Within r2SCAN+rVV10, the Ruddlesden-Popper form of Sr2ZrO4 ((001) film, 0% epitaxial strain, P42/ncm structure) (remark: not checked against measurements) is found to have a fractional contribution of oxygen to the valence band edge of 0.94, a fractional contribution of strontium to the valence band edge of 0.05, a normalized projection of the CBM onto Zr atoms of 0.83 and a normalized projection of the CBM onto Sr atoms of 0.14.
Within r2SCAN+rVV10, rocksalt MgO with 4 Mg replaced by Be in a supercell of 16 formula units (single quasirandom cell, (111) film, biaxial strain ε∥ = +1%, SG P1) (remark: not checked against measurements; for one orientation of the dopants) is found to have a fractional contribution of oxygen to the valence band edge of 0.97, a normalized projection of the CBM onto O atoms of 0.51, a normalized projection of the CBM onto Mg atoms of 0.34 and a normalized projection of the CBM onto Be atoms of 0.15.
oxygen-deficient Ba-doped rutile TiO2 (2 Ti-site Ba and 2 O vacancies in 8 f.u.) (most stable configuration found, fully relaxed cell, C2 symmetry) was studied in r2SCAN+rVV10 (remark: not checked against measurements; the rutile cell is probably only metastable; the rutile cell is partly reconstructed; functionals give different space groups; the structure is a saddle, not a minimum), where its fractional contribution of oxygen to the valence band edge equals 0.96, its normalized projection of the CBM onto Ti atoms equals 0.93 and its normalized projection of the CBM onto O atoms equals 0.07.
Within r2SCAN+rVV10, rocksalt MgO with 2 Mg replaced by Be in a supercell of 16 formula units (single quasirandom cell, (001) film, biaxial strain ε∥ = -2%, SG P1) (remark: not checked against measurements) is found to have a fractional contribution of oxygen to the valence band edge of 0.97, a normalized projection of the CBM onto O atoms of 0.50, a normalized projection of the CBM onto Mg atoms of 0.38 and a normalized projection of the CBM onto Be atoms of 0.12.